Simulation summary

Formula & Case & Theory & Remark & Transition level above valence band of 4H-SiC (-3/-4) [eV] & Transition level below conduction band of 4H-SiC (-3/-4) [eV] & Transition level above valence band of amorphous SiO2 (-3/-4) [eV] & Transition level below conduction band of amorphous SiO2 (-3/-4) [eV] \\
\hline
V_Si near the nitrided SiO₂/4H-SiC interface on the polar faces & 6.4 Å into the 4H-SiC from interface 2, the C face, (000-1), of 4H-SiC against nitrided SiO2, at a site bonded to 4 C & hybrid DFT (HSE06) & one site in one model; one charge is only metastable; this method missed its lab check & 3.16 & -0.03 & 5.51 & 1.97 \\